Simulation summary

We ran DFT (PBEsol) on tetragonal CuSe (#131) and found that its calculated E$_{g}$ is 0.00 eV.